Calculated properties

Task: estimate the PBE0-D3(BJ) on r2SCAN+rVV10 geometries result for the reaction Si-C + HCl → Si-Cl + H-C of one molecule with one Si-C bond in hydrogenated amorphous silicon carbide (a-SiC:H, 42 at.% H, Si$_{40}$C$_{44}$H$_{60}$ cell) (attack at Si in 4-fold C coordination, breaking a typical 1.92 Å bond to C, which has 2 H and 2 Si nearest neighbors and bond angles of 103°, 109° and 120° with that bond) (remark: not checked against measurements; the glass is a bond-switching model).
Answer: energy of the molecular precursor state relative to the gas-phase molecule plus the empty glass 2.15 eV

Q: What does PBE0-D3(BJ) on r2SCAN+rVV10 geometries give for the reaction S-S + HCl → S-Cl + H-S of one molecule with one S-S bond in amorphous GeS2 (at one 2.06 Å bond picked as typical, with the attacked S bonded to 1 S and 1 Ge, and the leaving S to 1 S and 1 Ge at an angle of 95° to the bond) (remark: not checked against measurements; a learned potential made the glass)?
A: The energy of the molecular precursor state relative to the gas-phase molecule plus the empty glass is -0.20 eV.

Q: What does r2SCAN+rVV10 give for the reaction Sn-O + H2 → Sn-H + H-O of one molecule with one Sn-O bond in non-crystalline SnO$_2$ (at one Sn–O–Sn bridge of 128° chosen for a low-energy transition state and product, scissile bond 1.93 Å, 5 O around the attacked Sn, 2 Sn around the leaving O) (remark: not checked against measurements; a learned potential made the glass; the search is unsure in glasses with a metal)?
A: The energy of the molecular precursor state relative to the gas-phase molecule plus the empty glass is 0.36 eV.

Q: What does r2SCAN+rVV10 give for the reaction Si-O + H2S → Si-SH + H-O of one molecule with one Si-O bond in porous organosilicate glass (SiCOH) with two methyl groups to three Si (modelled as Si27C18O45H54) (at one 1.62 Å bond picked as typical, with the attacked Si bonded to 3 O and 1 C, and the leaving O to 2 Si at an angle of 141° to the bond) (remark: not checked against measurements; the glass is a bond-switching model)?
A: The energy of the molecular precursor state relative to the gas-phase molecule plus the empty glass is -0.29 eV.

Task: estimate the rev-vdW-DF2 on r2SCAN+rVV10 geometries result for the reaction Si-C + H2S → Si-SH + H-C of one molecule with one Si-C bond in amorphous SiOCN (hydrogen content 11 at.%, cell composition Si$_{40}$O$_{40}$N$_{18}$C$_{10}$H$_{14}$) (single representative site, bond length 1.86 Å, nearest neighbors 2 O, 1 N and 1 C for the attacked Si and 2 H and 2 Si for the leaving C, whose other bonds lie at 109°, 110° and 112° to the breaking bond) (remark: not checked against measurements; the glass is a bond-switching model).
Answer: energy of the molecular precursor state relative to the gas-phase molecule plus the empty glass -0.63 eV

Task: estimate the PBE0-D3(BJ) on r2SCAN+rVV10 geometries result for the reaction Si-C + H2S → Si-SH + H-C of one molecule with one Si-C bond in organosilicate glass (SiCOH) with CH2 as a quarter of its bridges (modelled as Si32C16O48H32) (at one 1.87 Å bond picked for a low transition state, with the attacked Si bonded to 2 O and 2 C, and the leaving C to 2 H and 2 Si at angles of 109°, 110° and 111° to the bond) (remark: not checked against measurements; the glass is a bond-switching model).
Answer: energy of the molecular precursor state relative to the gas-phase molecule plus the empty glass -0.62 eV

Q: What does r2SCAN on r2SCAN+rVV10 geometries give for the reaction Si-H + HCl → Si-Cl + H2 of one molecule with one Si-H bond in silicon-rich hydrogenated amorphous silicon nitride (SiN:H) with 13% H (modelled as Si52N56H16) (at one 1.48 Å bond picked for a low transition state, with the attacked Si bonded to 1 H and 3 N, and the leaving H to 1 Si) (remark: not checked against measurements; the glass is a bond-switching model)?
A: The energy of the molecular precursor state relative to the gas-phase molecule plus the empty glass is -0.08 eV.

Q: What does r2SCAN on r2SCAN+rVV10 geometries give for the reaction Si-N + H2S → Si-SH + H-N of one molecule with one Si-N bond in non-crystalline Si$_2$N$_2$O (one 1.87 Å bond taken as a low-TS, low-product site, its attacked Si bound to 1 O and 3 N and its leaving N bound to 3 Si at 89° and 153° to the bond) (remark: not checked against measurements; a learned potential made the glass)?
A: The energy of the molecular precursor state relative to the gas-phase molecule plus the empty glass is 0.81 eV.

Task: estimate the r2SCAN on r2SCAN+rVV10 geometries result for the reaction Sn-O + HF → Sn-F + H-O of one molecule with one Sn-O bond in non-crystalline ZnSnO$_3$ (one bond selected for low E$_{TS}$, r = 2.05 Å, CN(attacked Sn) = 6 O, CN(leaving O) = 3 Sn, θ(Sn–O–Sn) = 109° and 144° relative to the bond) (remark: not checked against measurements; a learned potential made the glass; the search is unsure in glasses with a metal; the energy may include a settling of the glass).
Answer: energy of the molecular precursor state relative to the gas-phase molecule plus the empty glass -0.14 eV